Simulation summary

zinc zirconate (ZnZrO3) (No. 167) by DFT-r2SCAN -> calculated VBM–CBM gap 4.22 eV
Cu2V1.5As0.5O7 (No. 15), disordered solid solution by DFT-r2SCAN -> E_f -1.69 eV per atom
YPtZn (No. 62), (210) face, Pt-terminated, with Y beneath by DFT-r2SCAN -> vacuum work function 3.64 eV
barium metatantalate (BaTa2O6) (No. 162), Ta_i center by r²SCAN with HSE06 band edges -> transition level (4+/5+) above Ev 3.29 eV, transition level (4+/5+) below Ec 2.65 eV, transition level (3+/4+) above Ev 3.45 eV, transition level (3+/4+) below Ec 2.48 eV, triple donor level (2+/3+) above Ev 3.90 eV, triple donor level (2+/3+) below Ec 2.03 eV
Sc2TeSe2 (No. 71), Mg_Sc center by r²SCAN+rVV10 with HSE06 band edges -> acceptor level (1−/0) above Ev 0.01 eV, acceptor level (1−/0) below Ec 1.33 eV
CuMnCr4Se8 (F-43m), (111) surface, ending in half a plane of Cr over Cu by DFT-r2SCAN -> vacuum work function 4.89 eV
ZnGaAsS (R3m), (11-20) surface, ending in ZnGaAsS over ZnGaAsS, from the bulk band edges by DFT-HSE06 -> VBM depth below vacuum 5.53 eV
Ca2TiO4 (No. 62), Cl_O center, site 8d at 0.16 0.54 0.28 by r²SCAN with HSE06 band edges -> zero-phonon transition energy for hole capture by the q = 0 defect 4.39 eV, relaxation energy for hole capture in charge state 0 1.16 eV, average phonon energy for hole capture in charge state 0 69 meV, lower bound on the Huang–Rhys factor S for hole capture in charge state 0 16.9, classical hole capture barrier (q = 0) 2.24 eV, luminescence peak if a centre of charge 0 captures a hole radiatively 3.23 eV